At the binary-encounter-Bethe (BEB) theory on Hartree-Fock orbitals with an ωB97M-V threshold level, gaseous BCl (name: boron monochloride) (remark: this method missed its lab check) shows a total electron ionization (EI) cross-section maximum of 5.01 Å². According to binary-encounter-Bethe (BEB) theory on G0W0 levels//ωB97X-D3(BJ), gaseous FeCpH (name: (cyclopentadienyl)hydridoiron) (remark: not checked against measurements) has a total electron ionization (EI) cross-section maximum of 15.6 Å² and an electron energy at the ionization cross section maximum of 78 eV. According to binary-encounter-Bethe (BEB) theory on Hartree-Fock orbitals with an ωB97M-V threshold, gaseous Te(vinyl)2 (name: divinyltellurium) (remark: this method missed its lab check) has a total electron ionization (EI) cross-section maximum of 14.8 Å². At the binary-encounter-Bethe (BEB) theory on Hartree-Fock orbitals with an ωB97M-V threshold level, gaseous GeMe3(OSiH3) (name: trimethyl(siloxy)germane) (remark: this method missed its lab check) shows a total electron ionization (EI) cross-section maximum of 17.0 Å². According to binary-encounter-Bethe (BEB) theory on G0W0 levels//ωB97X-D3(BJ), gaseous SiCl2(SMe2) (name: dichloro(dimethyl sulfide)silicon) (remark: this method missed its lab check) has a total electron ionization (EI) cross-section maximum of 21.0 Å². According to binary-encounter-Bethe (BEB) theory on Hartree-Fock orbitals with an ωB97M-V threshold, gaseous SiI4 (name: silicon tetraiodide) (remark: this method missed its lab check) has a total electron ionization (EI) cross-section maximum of 23.4 Å². According to binary-encounter-Bethe (BEB) theory on G0W0 levels//ωB97X-D3(BJ), gaseous SiCl3(acac) (name: (acetylacetonato)trichlorosilane) (remark: this method missed its lab check) has a total electron ionization (EI) cross-section maximum of 28.1 Å². According to binary-encounter-Bethe (BEB) theory on G0W0 levels//ωB97X-D3(BJ), gaseous NbO(NH2)2 (name: diamidooxoniobium) (remark: not checked against measurements) has a total electron ionization (EI) cross-section maximum of 12.6 Å² and an electron energy at the ionization cross section maximum of 77 eV. At the binary-encounter-Bethe (BEB) theory on Hartree-Fock orbitals with an ωB97M-V threshold level, gaseous Mg(NH2)(NHtBu) (name: amido(tert-butylamido)magnesium) (remark: this method missed its lab check) shows a total electron ionization (EI) cross-section maximum of 18.5 Å². At the binary-encounter-Bethe (BEB) theory on G0W0 levels//ωB97X-D3(BJ) level, gaseous Ti(NEt2) (name: (diethylamido)titanium) (remark: not checked against measurements; a ground state's spin is unsure) shows a total electron ionization (EI) cross-section maximum of 20.4 Å² and an electron energy at the ionization cross section maximum of 68 eV. At the binary-encounter-Bethe (BEB) theory on G0W0 levels//ωB97X-D3(BJ) level, gaseous HONO (name: nitrous acid) (remark: this method missed its lab check) shows a total electron ionization (EI) cross-section maximum of 4.91 Å². According to binary-encounter-Bethe (BEB) theory on Hartree-Fock orbitals with an ωB97M-V threshold, gaseous GaH(NMe2)2 (name: bis(dimethylamido)hydridogallium) (remark: this method missed its lab check) has a total electron ionization (EI) cross-section maximum of 18.7 Å².